{"compound": "InGaZnO4 (amorphous, low density, 5.24 g/cm³)", "system": "O atom (bonded to 1 In, 1 Ga and 1 Zn at 1.82 to 2.11 Å), quenched, defect-free, sample ID 8", "method": "HSE06 on r2SCAN geometries", "remark": "such values missed their lab check; a learned potential made the glass", "C_Q(¹⁷O) [MHz]": 4.57}